NbV3Ni8 in Immm, orthorhombic by r2SCAN -> ρ 8.440 g/cm^3, average distance from each atom to its closest neighbor 2.445 Å, a 4.283 Å, lattice constant b 7.661 Å, lattice parameter c 8.577 Å, average distance between Nb and its 10 nearest neighbours 2.537 Å
SnSi9 in I-4, tetragonal by PBEsol -> ρ 2.908 g/cm^3, average distance from each atom to its closest neighbor 2.375 Å, a 8.749 Å, lattice parameter c 5.542 Å, mean distance d_avg of the 4 nearest atoms from the Sn site 2.569 Å
Ti3RuCu4 in P4/mmm, tetragonal by r2SCAN -> ρ 7.702 g/cm^3, average distance from each atom to its closest neighbor 2.573 Å, a 3.106 Å, lattice parameter c 11.15 Å, mean distance d_avg of the 14 nearest atoms from the Cu site 2.749 Å
Sr3MgO in Pm-3m by r2SCAN -> ρ 3.369 g/cm^3, average distance from each atom to its closest neighbor 2.873 Å, a 5.306 Å, mean distance d_avg of the 2 nearest atoms from the Sr site 2.653 Å